DFT results

C7H4CuN4O3 [P-1] was studied in r2SCAN+rVV10, where its other spins edge below the valence band top equals 0.05 eV and its other spins edge above the conduction band bottom equals 2.29 eV.
La2AgAu3 [Imm2] was studied in r²SCAN, where its states at Fermi level with spin-orbit coupling equals 0.49 per eV per atom.
Sr2PdRhN2 [Pmmm] was studied in r²SCAN, where its unscreened plasma energy of free electrons equals 4.74 eV, its least unscreened plasma energy over polarisations equals 1.36 eV, its lowest plasmon equals 11.89 eV, its sunlight absorbed by an opaque piece equals 49 %, its daylight through a 10 nm film equals 66 % and its width of hyperbolic range equals 1.29 eV.
Ba3PbUS6 [R-3c] was studied in r2SCAN+rVV10, where its sizes of spin moments (with spin-orbit coupling, U) equals 1.75 μB.
Ta7(P2O7)8 [P-1] was studied in HSE06, where its calculated band gap equals 0.13 eV.
La2Zn3Sn3 [Pmmm] was studied in HSE06, where its calculated band gap equals 0.00 eV.
ZrNi4Al [F-43m] was studied in r²SCAN, where its permittivity at 633 nm (ε1) equals -3.1 and its permittivity at 633 nm (ε2) equals 17.
MgHf2FeIr2Al2 [P-4m2] was studied in r²SCAN, where its resistivity times mean free path along worst axis equals 26.3 ×10⁻¹⁶ Ω m².
YAu2ZnGa [I-4m2] was studied in r²SCAN (remark: elastically unstable), where its elastic constant (C11) equals 106 GPa, its elastic constant (C12) equals 109 GPa, its elastic constant (C13) equals 93.3 GPa, its elastic constant (C33) equals 161 GPa, its elastic constant (C44) equals 38.0 GPa and its elastic constant (C66) equals 40.5 GPa.
PtV2S6 [C2/m] was studied in r2SCAN+rVV10, where its bulk modulus equals 50 GPa.
Within r²SCAN, Rh2PtGe [Cmcm] is found to have an electrons per atom (filled shells, Rh 4d) of 8.3, a band centre from the Fermi level (filled shells, Rh 4d) of -2.66 eV, an electrons per atom (filled shells, Pt 5d) of 8.9, a band centre from the Fermi level (filled shells, Pt 5d) of -3.45 eV, an electrons per atom (filled shells, Ge 4s) of 1.3 and a band centre from the Fermi level (filled shells, Ge 4s) of -9.93 eV.
Ba2CuGa4Ge3 [P-4m2] was studied in r²SCAN, where its states at the Fermi level per eV per atom of its element (Ba 5d) equals 0.36, its states at the Fermi level per eV per atom of its element (Cu 3d) equals 0.10, its states at the Fermi level per eV per atom of its element (Ga 4s) equals 0.12, its states at the Fermi level per eV per atom of its element (Ga 4p) equals 0.27, its states at the Fermi level per eV per atom of its element (Ge 4s) equals 0.066 and its states at the Fermi level per eV per atom of its element (Ge 4p) equals 0.22.